Computed values

[r²SCAN+rVV10] a-Ta₀.₉₅Al₀.₀₅O₂.₄₅ (remark: a learned potential made the glass; this method failed its lab check; its conductivities tend to be low): harmonic (Allen-Feldman) thermal conductivity at 100 K = 0.363 W/mK, harmonic (Allen-Feldman) thermal conductivity at 150 K = 0.485 W/mK, harmonic (Allen-Feldman) thermal conductivity at 200 K = 0.571 W/mK, harmonic (Allen-Feldman) thermal conductivity at 250 K = 0.633 W/mK, harmonic (Allen-Feldman) thermal conductivity at 400 K = 0.743 W/mK, harmonic (Allen-Feldman) thermal conductivity at 500 K = 0.780 W/mK
[r²SCAN+rVV10] a-Ge₀.₂₃As₀.₀₉Se₀.₆₈ (remark: a learned potential made the glass; this method failed its lab check; its conductivities tend to be low): harmonic (Allen-Feldman) thermal conductivity at 100 K = 0.127 W/mK, harmonic (Allen-Feldman) thermal conductivity at 150 K = 0.136 W/mK, harmonic (Allen-Feldman) thermal conductivity at 200 K = 0.140 W/mK, harmonic (Allen-Feldman) thermal conductivity at 250 K = 0.142 W/mK, harmonic (Allen-Feldman) thermal conductivity at 400 K = 0.145 W/mK, harmonic (Allen-Feldman) thermal conductivity at 500 K = 0.145 W/mK
[r²SCAN+rVV10] a-Zn₀.₇₁Ge₀.₁₅W₀.₁₄O₁.₄₃ (remark: a learned potential made the glass; this method failed its lab check; its conductivities tend to be low): harmonic (Allen-Feldman) thermal conductivity at 100 K = 0.415 W/mK, harmonic (Allen-Feldman) thermal conductivity at 150 K = 0.522 W/mK, harmonic (Allen-Feldman) thermal conductivity at 200 K = 0.589 W/mK, harmonic (Allen-Feldman) thermal conductivity at 250 K = 0.633 W/mK, harmonic (Allen-Feldman) thermal conductivity at 400 K = 0.704 W/mK, harmonic (Allen-Feldman) thermal conductivity at 500 K = 0.725 W/mK
[r²SCAN+rVV10] a-Zn₀.₄₆In₀.₂₆Hf₀.₁₅Ga₀.₁₃O₁.₃₄ (remark: a learned potential made the glass; this method failed its lab check; its conductivities tend to be low): harmonic (Allen-Feldman) thermal conductivity at 100 K = 0.449 W/mK, harmonic (Allen-Feldman) thermal conductivity at 150 K = 0.589 W/mK, harmonic (Allen-Feldman) thermal conductivity at 200 K = 0.686 W/mK, harmonic (Allen-Feldman) thermal conductivity at 250 K = 0.753 W/mK, harmonic (Allen-Feldman) thermal conductivity at 400 K = 0.855 W/mK, harmonic (Allen-Feldman) thermal conductivity at 500 K = 0.885 W/mK
[r²SCAN+rVV10] a-Si₀.₉₄Zr₀.₀₆O₂ (remark: a learned potential made the glass; this method failed its lab check; its conductivities tend to be low): harmonic (Allen-Feldman) thermal conductivity at 100 K = 0.455 W/mK, harmonic (Allen-Feldman) thermal conductivity at 150 K = 0.623 W/mK, harmonic (Allen-Feldman) thermal conductivity at 200 K = 0.740 W/mK, harmonic (Allen-Feldman) thermal conductivity at 250 K = 0.824 W/mK, harmonic (Allen-Feldman) thermal conductivity at 400 K = 0.975 W/mK, harmonic (Allen-Feldman) thermal conductivity at 500 K = 1.03 W/mK
[r²SCAN+rVV10] amorphous Ti57La31Al12 oxide (remark: a learned potential made the glass; this method failed its lab check; its conductivities tend to be low): harmonic (Allen-Feldman) thermal conductivity at 100 K = 0.424 W/mK, harmonic (Allen-Feldman) thermal conductivity at 150 K = 0.608 W/mK, harmonic (Allen-Feldman) thermal conductivity at 200 K = 0.744 W/mK, harmonic (Allen-Feldman) thermal conductivity at 250 K = 0.842 W/mK, harmonic (Allen-Feldman) thermal conductivity at 400 K = 1.00 W/mK, harmonic (Allen-Feldman) thermal conductivity at 500 K = 1.05 W/mK
[r²SCAN+rVV10] melt-quenched amorphous silicon titanium oxide (Ti/(Si+Ti) = 0.09) (remark: a learned potential made the glass; this method failed its lab check; its conductivities tend to be low): harmonic (Allen-Feldman) thermal conductivity at 600 K = 1.11 W/mK
[r²SCAN+rVV10] a-Al₀.₅Y₀.₃₈Zr₀.₁₂O₁.₅₆ (remark: a learned potential made the glass; this method failed its lab check; its conductivities tend to be low): harmonic (Allen-Feldman) thermal conductivity at 100 K = 0.470 W/mK, harmonic (Allen-Feldman) thermal conductivity at 150 K = 0.678 W/mK, harmonic (Allen-Feldman) thermal conductivity at 200 K = 0.829 W/mK, harmonic (Allen-Feldman) thermal conductivity at 250 K = 0.937 W/mK, harmonic (Allen-Feldman) thermal conductivity at 400 K = 1.11 W/mK, harmonic (Allen-Feldman) thermal conductivity at 500 K = 1.17 W/mK
[r²SCAN+rVV10] a-Ge₀.₁₇Te₀.₈₃ (remark: a learned potential made the glass; this method failed its lab check; its conductivities tend to be low): harmonic (Allen-Feldman) thermal conductivity at 100 K = 0.121 W/mK, harmonic (Allen-Feldman) thermal conductivity at 150 K = 0.125 W/mK, harmonic (Allen-Feldman) thermal conductivity at 200 K = 0.126 W/mK, harmonic (Allen-Feldman) thermal conductivity at 250 K = 0.127 W/mK, harmonic (Allen-Feldman) thermal conductivity at 400 K = 0.128 W/mK, harmonic (Allen-Feldman) thermal conductivity at 500 K = 0.128 W/mK
[r²SCAN+rVV10] a-Ge₀.₄₃Te₀.₁₇S₀.₄ (remark: a learned potential made the glass; this method failed its lab check; its conductivities tend to be low): harmonic (Allen-Feldman) thermal conductivity at 600 K = 0.189 W/mK
[r²SCAN+rVV10] amorphous silicon magnesium oxynitride (Mg/(Si+Mg) = 0.07, N/(N+O) = 0.4) (remark: a learned potential made the glass; this method failed its lab check; its conductivities tend to be low): harmonic (Allen-Feldman) thermal conductivity at 600 K = 1.31 W/mK
[r²SCAN+rVV10] a-SiB₂N₃H₄ (mass density 1.727 g cm⁻³) (remark: a learned potential made the glass; this method failed its lab check; its conductivities tend to be low): harmonic (Allen-Feldman) thermal conductivity at 100 K = 0.287 W/mK, harmonic (Allen-Feldman) thermal conductivity at 150 K = 0.403 W/mK, harmonic (Allen-Feldman) thermal conductivity at 200 K = 0.494 W/mK, harmonic (Allen-Feldman) thermal conductivity at 250 K = 0.567 W/mK, harmonic (Allen-Feldman) thermal conductivity at 400 K = 0.716 W/mK, harmonic (Allen-Feldman) thermal conductivity at 500 K = 0.777 W/mK
[r²SCAN+rVV10] a-Al₀.₆Zn₀.₂₇P₀.₁₃O₁.₄₉ (remark: a learned potential made the glass; this method failed its lab check; its conductivities tend to be low): harmonic (Allen-Feldman) thermal conductivity at 600 K = 1.13 W/mK
[r²SCAN+rVV10] amorphous silicon-carbon-nitrogen-hydrogen (16 at.% Si, 51 at.% C, 13 at.% N and 20 at.% H, mass density 2.572 g cm⁻³) (remark: a learned potential made the glass; the alloy has partly unmixed; this method failed its lab check; its conductivities tend to be low): harmonic (Allen-Feldman) thermal conductivity at 100 K = 0.435 W/mK, harmonic (Allen-Feldman) thermal conductivity at 150 K = 0.720 W/mK, harmonic (Allen-Feldman) thermal conductivity at 200 K = 0.954 W/mK, harmonic (Allen-Feldman) thermal conductivity at 250 K = 1.14 W/mK, harmonic (Allen-Feldman) thermal conductivity at 400 K = 1.47 W/mK, harmonic (Allen-Feldman) thermal conductivity at 500 K = 1.60 W/mK
[r²SCAN+rVV10] amorphous silicon-carbon-nitrogen-hydrogen (51 at.% Si, 21 at.% C, 15 at.% N and 13 at.% H, mass density 2.253 g cm⁻³) (remark: a learned potential made the glass; this method failed its lab check; its conductivities tend to be low): harmonic (Allen-Feldman) thermal conductivity at 600 K = 0.907 W/mK
[r²SCAN+rVV10] a-Zn₀.₇₁Ga₀.₁₅W₀.₁₄O₁.₃₅ (remark: a learned potential made the glass; this method failed its lab check; its conductivities tend to be low): harmonic (Allen-Feldman) thermal conductivity at 600 K = 0.760 W/mK
[r²SCAN+rVV10] amorphous Ge5Te64Se31 (remark: a learned potential made the glass; this method failed its lab check; its conductivities tend to be low): harmonic (Allen-Feldman) thermal conductivity at 600 K = 0.139 W/mK
[r²SCAN+rVV10] a-SiO₂–SrO (63.4 mol% SiO₂, 36.6 mol% SrO) (remark: a learned potential made the glass; this method failed its lab check; its conductivities tend to be low): harmonic (Allen-Feldman) thermal conductivity at 100 K = 0.361 W/mK, harmonic (Allen-Feldman) thermal conductivity at 150 K = 0.460 W/mK, harmonic (Allen-Feldman) thermal conductivity at 200 K = 0.527 W/mK, harmonic (Allen-Feldman) thermal conductivity at 250 K = 0.575 W/mK, harmonic (Allen-Feldman) thermal conductivity at 400 K = 0.664 W/mK, harmonic (Allen-Feldman) thermal conductivity at 500 K = 0.697 W/mK
[r²SCAN+rVV10] amorphous lanthanum hafnium oxynitride (Hf/(La+Hf) = 0.46, N/(N+O) = 0.15) (remark: a learned potential made the glass; this method failed its lab check; its conductivities tend to be low): harmonic (Allen-Feldman) thermal conductivity at 600 K = 0.845 W/mK
[r²SCAN+rVV10] amorphous Zn40Sn31Al19Ga10 oxide (remark: a learned potential made the glass; this method failed its lab check; its conductivities tend to be low): harmonic (Allen-Feldman) thermal conductivity at 600 K = 0.933 W/mK
[r²SCAN+rVV10] a-Ge₀.₃₂As₀.₂₄Te₀.₄₄ (remark: a learned potential made the glass; this method failed its lab check; its conductivities tend to be low): harmonic (Allen-Feldman) thermal conductivity at 600 K = 0.151 W/mK
[r²SCAN+rVV10] amorphous hafnium yttrium aluminum oxynitride (Y/(Hf+Y+Al) = 0.3, Al/(Hf+Y+Al) = 0.1, N/(N+O) = 0.5) (remark: a learned potential made the glass; this method failed its lab check; its conductivities tend to be low): harmonic (Allen-Feldman) thermal conductivity at 100 K = 0.404 W/mK, harmonic (Allen-Feldman) thermal conductivity at 150 K = 0.541 W/mK, harmonic (Allen-Feldman) thermal conductivity at 200 K = 0.644 W/mK, harmonic (Allen-Feldman) thermal conductivity at 250 K = 0.720 W/mK, harmonic (Allen-Feldman) thermal conductivity at 400 K = 0.843 W/mK, harmonic (Allen-Feldman) thermal conductivity at 500 K = 0.881 W/mK
[r²SCAN+rVV10] amorphous zirconium silicon oxynitride (Si/(Zr+Si) = 0.24, N/(N+O) = 0.32) (remark: a learned potential made the glass; this method failed its lab check; its conductivities tend to be low): harmonic (Allen-Feldman) thermal conductivity at 600 K = 1.12 W/mK
[r²SCAN+rVV10] a-Ge₀.₁₃As₀.₄₇Se₀.₄ (remark: a learned potential made the glass; this method failed its lab check; its conductivities tend to be low): harmonic (Allen-Feldman) thermal conductivity at 600 K = 0.154 W/mK